DFT results

PBEsol predicts that Al on the Si site (next to 6 Pt and 3 Zr) in Pt₄Zr₃Si₄ (space group C2/m) (1-in-12 replacement) (remark: doubtful: it relaxed to a cell whose proportions differ from the given one's by over 8%) has an electronic DOS in a window of about ±0.4 eV centered on the Fermi energy of 0.345 states/eV per atom.

HSE06 gives Li on the Ni site in Ni₂ZrSi₂ (space group I4/mmm) (1-in-10 replacement) an electronic DOS in a window of about ±0.4 eV centered on the Fermi energy of 0.357 states/eV per atom.